a-In–Ga–Zn–O with cation ratio In:Ga:Zn = 2:1:3, O atom (bonded to 2 In and 1 Zn; to 3 In and 1 Zn without the defect; 2.86 Å from the defect) at an O vacancy (charge +2; the missing O was bonded to 2 In and 1 Zn; nearest metals Zn at 2.4 Å, Zn at 2.6 Å, In at 2.7 Å, In at 3.0 Å and In at 3.1 Å) | r2SCAN (remark: such values missed their lab check; a learned potential made the glass) | ¹⁷O QCC (C_Q): 2.90 MHz | asymmetry η<sub>Q</sub> of the quadrupole coupling tensor: 0.79
hafnon (HfSiO<sub>4</sub>), Ni substitutional on Hf, net spin 3 μB at charge -1 and 2 μB at charge -2 | HSE06 (remark: such values missed their lab check) | Franck–Condon relaxation energy in charge state -1 after a vertical transition from charge state -2: 0.88 eV | Huang–Rhys factor on the q = -1 potential energy surface, starting from the q = -2 structure: 20 | effective phonon energy ħΩ in charge state -1, along the -1/-2 configuration coordinate: 33 meV | Franck–Condon relaxation energy in charge state -2 after a vertical transition from charge state -1: 1.03 eV | Huang–Rhys factor on the q = -2 potential energy surface, starting from the q = -1 structure: 25 | effective phonon energy ħΩ in charge state -2, along the -1/-2 configuration coordinate: 34 meV
interface-adjacent In vacancy in the Al<sub>2</sub>O<sub>3</sub>/In<sub>0.5</sub>Ga<sub>0.5</sub>As(001) heterostructure with a cation-terminated In<sub>0.5</sub>Ga<sub>0.5</sub>As surface, 6.4 Å into the In0.5Ga0.5As from interface 2, the lower cation-terminated (001) face of In0.5Ga0.5As against Al2O3, at a site bonded to 4 As | HSE06 (remark: one site in one model; the defect moves or rebonds away from this site; this method missed its lab check) | E<sub>t</sub> − E<sub>v</sub> (+3/+1), In<sub>0.5</sub>Ga<sub>0.5</sub>As: 0.18 eV | CTL (+3/+1) depth below the In<sub>0.5</sub>Ga<sub>0.5</sub>As CBM: 0.34 eV | thermodynamic charge-state transition energy (+3/+1) measured from the valence band top of amorphous Al<sub>2</sub>O<sub>3</sub>: 2.07 eV | E<sub>CBM</sub>(a-Al<sub>2</sub>O<sub>3</sub>) − ε(+3/+1): 3.37 eV | E<sub>t</sub> − E<sub>v</sub> (+1/-2), In<sub>0.5</sub>Ga<sub>0.5</sub>As: 0.46 eV | CTL (+1/-2) depth below the In<sub>0.5</sub>Ga<sub>0.5</sub>As CBM: 0.06 eV
wurtzite AlN, Be substitutional on Al adjacent to a Si substitutional on Al, charge +1, spin 1/2, about Cs symmetry, nucleus: Al with 4 N at 1.89 to 1.90 Å, 2.84 Å from the atom with the most spin | HSE06 (remark: the isotropic part lacks core polarization) | a<sub>iso</sub>(²⁷Al): 6.60 MHz | ²⁷Al dipolar hyperfine coupling b (A<sub>∥</sub> = a<sub>iso</sub> + 2b): 0.40 MHz
lone Mg adatom at a step of V(110) whose edge runs along a close-packed row | transition-state theory on r²SCAN+rVV10 with PBEsol's prefactor (remark: this method missed its lab check on barriers; the search for paths was incomplete; a saddle lies slightly off the traced path; the program warned about an electronic state) | per-path rate constant for adatom hopping on the terrace at 25 °C: 2.9e+10 s⁻¹ | per-path rate constant for adatom hopping on the terrace at 100 °C: 6.5e+10 s⁻¹
yttrium-doped Hf<sub>0.75</sub>Zr<sub>0.25</sub>O<sub>2</sub> in the polar Pca2_1 phase, Y on 12.5% of cation sites with compensating V_O on 3.12% of O sites, stress-free, one quasi-random Hf21Zr7Y4O62 cell | r²SCAN+rVV10 | mean Born charge of yttrium: 3.95 e | mean Born charge of hafnium: 5.14 e | mean Born charge of zirconium: 5.27 e | mean Born charge of oxygen: -2.59 e
Al(CH<sub>2</sub>CHCH<sub>2</sub>)(C<sub>2</sub>H<sub>5</sub>)<sub>2</sub> on Al-terminated NiAl(100) | RPBE//rev-vdW-DF2 (remark: the same calculation in rev-vdW-DF2 missed its lab check; some starts fell apart, so it may be short-lived) | adsorption energy ΔE<sub>ads</sub> (exothermic negative): -1.22 eV | formation energy (reference species: Al(s), CH<sub>4</sub>(g), H<sub>2</sub>(g)): 5.73 eV
adsorbed BH<sub>2</sub>OC(CF<sub>3</sub>)(CHC(CF<sub>3</sub>)(O)) on Ir(100) | optB88-vdW//rev-vdW-DF2 (remark: the same calculation in rev-vdW-DF2 missed its lab check on binding energies; a lower, chelated state may have been missed; some starts fell apart, so it may be short-lived) | harmonic Gibbs free energy of adsorption at 10 Pa and 200 °C: -0.39 eV | harmonic Gibbs free energy of adsorption at 10 Pa and 300 °C: -0.08 eV | harmonic Gibbs free energy of adsorption at 10 Pa and 400 °C: 0.22 eV
gas-phase silylation MoCp2Cl2 + SiH4 → Mo(SiH3)Cp2Cl + HCl | PW6B95-D3(BJ)//ωB97X-D3(BJ) (remark: not checked against measurements) | molar reaction enthalpy Δ<sub>r</sub>H at T = 298 K: 11.4 kJ/mol
the reaction Pt(CH2CHCH2)* → Pt(CH2CCH2)* + H* on Pt(111) | RPBE//rev-vdW-DF2 (remark: this method puts whole depositions too far uphill) | reaction energy at infinite separation of the adsorbed species: 0.52 eV
amorphous In-Ga-Zn oxide (In:Ga:Zn = 1:2:1), Ga atom (bonded to 4 O; 2.83 Å from the defect) at an O vacancy (charge 0; the missing O was bonded to 2 Ga and 1 Zn; nearest metals Zn at 1.6 Å, Ga at 1.7 Å, Ga at 2.3 Å, Ga at 2.8 Å and Zn at 3.7 Å) | HSE06 on r²SCAN geometries (remark: such values missed their lab check; a learned potential made the glass; the sign means little, as η is near 1) | C_Q (e²qQ/h) of ⁷¹Ga: 21.8 MHz
the reaction HCOOH* → HCOO* + H* on Ru(10-15) precovered with 1.8 PhEt per nm², 1.69 nm² cell, PhEt: ethylbenzene | harmonic transition-state theory on r²SCAN+rVV10//rev-vdW-DF2 (remark: the same calculation in rev-vdW-DF2 missed its lab check on clean surfaces' barriers) | log10(k<sub>rev</sub>/s⁻¹) at 300 °C, per site at unit coverages: -5.8